Computed values

Formula & Space group & Functional & Remark & Calculated band gap [eV] \\
\hline
Sr2MgBr6 & C2/m, monoclinic & SOGGA & - & 3.21 \\
CoPtNi6 & P-6m2 & HSE06 & doubtful: the cell isn't fully relaxed & 0.00 \\